First-principles data

Hf2TiTe6 (P-3m1)
functional: HSE06+D3(BJ)
lowest zone-centre optic mode frequency (negative when imaginary): 27.19 cm-1